Q: What does r²SCAN+rVV10 give for tetragonal Pt8Te(112) in I4/mmm?
A: The surface energy is 1.41 J m-2.

Q: What does HSE06 give for rhombohedral AlLaOP2Zn in R3m?
A: The mean atomic volume is 19.4 Å³ per atom.

Q: What does HSE06 give for trigonal AsP7 in P3m1?
A: The calculated smallest valence-to-conduction band separation at the same k-point is 2.45 eV and the mass per unit volume is 2.27 g/cm^3.

Task: estimate the r²SCAN+rVV10 result for rhombohedral AuMg2PtSbSn in R3m.
Answer: lowest of the three principal plasma energies 5.87 eV, second-highest principal plasma energy divided by the highest 1, α_sol (flat surface) 37 %, visible light transmission (VLT) at 10 nm film thickness 70 %, plasmonic FOM (−Re ε/Im ε) at 633 nm 1.20 and optical reflectivity at a wavelength of 633 nm 59 %